Compound & Space group & Case & Functional & Remark & net spin magnetisation per cell [μ_B] & Largest local spin magnetic moment μ_spin [μ_B] \\
\hline
Ga2Al2P3Sb & P3m1 & neutral Sb vacancy (V_Sb), 32-atom supercell & DFT-PBEsol & doubtful: the moment doesn't fit the electron count, so bands are partly filled on this k-mesh & 0.806 & 0.101 \\
Hg10SSeTe8 & P1 & Sb substituting for Te (site 7 of 8), 1 in 16 & TM & doubtful: the moment doesn't fit the electron count, so bands are partly filled on this k-mesh & 0.574 & 0.070 \\